Calculated properties

RbSrSbCl6 (P312), on the lattice of RbCaSbCl6 / r2SCAN0 / computed band gap 5.3 eV
InGaB2As3Sb (Cm) / DFT (r2SCAN) / energy of formation 0.0 eV per atom
In3Al3P2Sb4 (P3m1) / DFT (PBEsol) / lowest optical phonon at the zone centre (negative if imaginary) 27.07 cm⁻¹
Cu3AsS4 (I-42m) / DFT (PBEsol) / density of states within about 0.2 eV of the Fermi level 0.181 states/eV per atom
Be2Br3I (Cm) / DFT-LDA / volume 27 Å³ per atom
Zr2TiCu (P4/mmm) / DFT (PBEsol) / lowest optical phonon at the zone centre (negative if imaginary) 115.6 cm⁻¹
Sn2Ge7Si3 (P3m1) / optB88-vdW / computed band gap 0.0 eV
Sn7Ge6Pb3 (Pm) / optB88-vdW / density of states within about 0.4 eV of the Fermi level 0.142 states/eV per atom
KBrCl2 (R-3m), on the lattice of RbBrCl2 / DFT (r2SCAN) / lowest optical phonon at the zone centre (negative if imaginary) 36.62 cm⁻¹ / mean electronic relative permittivity 3.055 / long-wavelength refractive index (mean over directions) 1.748 / birefringence (extraordinary less ordinary index) 0.587
FePdPt2 (P4/mmm) / DFT (PBEsol) / volume 14 Å³ per atom
Li4PbSb2 (R-3m) / hybrid DFT (HSE06) / energy of formation -0.5 eV per atom
Co2RuSi2 (I4/mmm), +1% biaxial strain in the (001) plane / mBEEF / volume 12 Å³ per atom